Computed values

r2SCAN predicts that NaLi2AgS2 (Ibam) has a shortest Ag–S distance of 2.38 Å, a shortest Li–S distance of 2.47 Å and a shortest Na–S distance of 2.78 Å.
r2SCAN predicts that Sr4GaSn (C2/c) has a shortest Sr–Ga distance of 3.28 Å and a shortest Sr–Sn distance of 3.45 Å.
r²SCAN+rVV10 gives Cs3Na2LaBr9 (P-3m1) a shortest Na–Br distance of 2.82 Å, a shortest La–Br distance of 2.89 Å and a shortest Cs–Br distance of 3.97 Å.
r2SCAN predicts that NbVIr2 (P4/mmm) has a shortest Nb–Ir distance of 2.74 Å and a shortest V–Ir distance of 2.74 Å.
r²SCAN+U gives natrochalcite-type NaNi2Mo2O10H3 a shortest O–H distance of 0.98 Å, a shortest Mo–O distance of 1.73 Å, a shortest Ni–O distance of 2.06 Å and a shortest Na–O distance of 2.41 Å.
r2SCAN predicts that MoRh2Cu (I4/mmm) has a shortest Mo–Rh distance of 2.65 Å and a shortest Rh–Cu distance of 2.65 Å.
r2SCAN predicts that Mg4Pd7Pt (P-1) has a shortest Mg–Pd distance of 2.62 Å and a shortest Mg–Pt distance of 2.74 Å.
r²SCAN+rVV10 predicts that Cs4PbU3S12 (Im-3m) has a shortest U–S distance of 2.43 Å, a shortest Pb–S distance of 2.82 Å and a shortest Cs–S distance of 3.71 Å.
r²SCAN+rVV10 gives In2(O2)F6 (Fmmm) a smallest oxygen–oxygen separation d_min of 1.20 Å and a shortest In–F distance of 2.07 Å.
r2SCAN gives In3Ga8Sn3 (Immm) a smallest gallium–gallium separation d_min of 2.53 Å, a shortest Ga–Sn distance of 2.96 Å, a shortest In–Ga distance of 3.07 Å and a shortest In–Sn distance of 3.21 Å.
r2SCAN predicts that KSr2GaO4 (Cmcm) has a shortest Ga–O distance of 1.81 Å, a shortest Sr–O distance of 2.43 Å and a shortest K–O distance of 3.03 Å.
r²SCAN+U gives Rb2CdNiF6 (Fm-3m) a shortest Ni–F distance of 2.02 Å, a shortest Cd–F distance of 2.22 Å and a shortest Rb–F distance of 3.00 Å.
r2SCAN predicts that Y2CoSb (P21/m) has a shortest Co–Sb distance of 2.71 Å and a shortest Y–Co distance of 2.88 Å.
r2SCAN gives Y3CBiN (P-3m1) a shortest Y–C distance of 2.38 Å, a shortest Y–N distance of 2.41 Å and a shortest Y–Bi distance of 3.26 Å.
r2SCAN gives Nb3W13 (Amm2) a smallest tungsten–tungsten separation d_min of 2.73 Å and a shortest Nb–W distance of 2.76 Å.
r2SCAN gives K2Hf(BO3)2 (R-3m) a shortest B–O distance of 1.38 Å, a shortest Hf–O distance of 2.07 Å and a shortest K–O distance of 2.80 Å.
r2SCAN predicts that CaPuIrO6 (P-31c) has a shortest Ir–O distance of 1.97 Å, a shortest Pu–O distance of 2.11 Å and a shortest Ca–O distance of 2.36 Å.
r2SCAN predicts that Pd5CdSe (P4/mmm) has a shortest Pd–Se distance of 2.53 Å, a shortest Pd–Cd distance of 2.84 Å and a smallest palladium–palladium separation d_min of 2.84 Å.
r2SCAN gives Cs2MgZn3F12 (R-3m) a shortest Zn–F distance of 1.91 Å, a shortest Mg–F distance of 1.98 Å and a shortest Cs–F distance of 3.13 Å.
r2SCAN gives WCo3 (Pm-3m) a shortest W–Co distance of 2.52 Å.
r²SCAN+rVV10 predicts that Rb2K2ZnSb2 (R-3m) has a shortest Zn–Sb distance of 2.47 Å, a shortest K–Sb distance of 3.48 Å and a shortest Rb–Sb distance of 3.73 Å.
r2SCAN gives Hf3S4 (Cmmm) a shortest Hf–S distance of 2.52 Å.
r²SCAN+rVV10 gives C6H13N15O5 (P-1) a shortest H–O distance of 0.97 Å, a shortest H–N distance of 1.01 Å, a shortest C–H distance of 1.09 Å, a shortest O–N distance of 1.24 Å, a shortest C–N distance of 1.31 Å and a smallest nitrogen–nitrogen separation d_min of 1.31 Å.
r2SCAN predicts that LaCu2AsN (Cmcm) has a shortest Cu–N distance of 1.98 Å, a shortest Cu–As distance of 2.45 Å and a shortest La–N distance of 2.62 Å.
r2SCAN predicts that Y3AgIn3Ge2 (P-62m) has a shortest Ag–In distance of 2.84 Å, a shortest In–Ge distance of 2.84 Å and a shortest Y–Ag distance of 3.04 Å.
r²SCAN+rVV10 gives Ca6SbAs2I3 (C2/m) a shortest Ca–As distance of 2.91 Å, a shortest Ca–Sb distance of 3.05 Å and a shortest Ca–I distance of 3.32 Å.
r2SCAN gives ZrCrCo4 (F-43m) a smallest cobalt–cobalt separation d_min of 2.40 Å, a shortest Cr–Co distance of 2.82 Å and a shortest Zr–Co distance of 2.82 Å.
r²SCAN+rVV10 predicts that YI4 (C2/m) has a smallest iodine–iodine separation d_min of 2.68 Å and a shortest Y–I distance of 3.02 Å.
r2SCAN predicts that SrCaPd2As2 (P-3m1) has a shortest Pd–As distance of 2.46 Å, a shortest Ca–Pd distance of 3.20 Å and a shortest Sr–As distance of 3.32 Å.
r2SCAN predicts that Dy6Ni2Ga (Immm) has a smallest nickel–nickel separation d_min of 2.41 Å, a shortest Dy–Ni distance of 2.69 Å and a shortest Dy–Ga distance of 2.97 Å.
r²SCAN+rVV10 predicts that C9H20Cl2O4Ti (P-1) has a shortest H–O distance of 1.00 Å, a shortest H–C distance of 1.09 Å, a shortest C–O distance of 1.41 Å, a smallest carbon–carbon separation d_min of 1.51 Å, a shortest Ti–O distance of 1.77 Å and a shortest Ti–Cl distance of 2.32 Å.
r2SCAN gives LiCa2CoN2 (P42/mnm) a shortest Co–N distance of 1.78 Å, a shortest Li–N distance of 1.92 Å and a shortest Ca–N distance of 2.50 Å.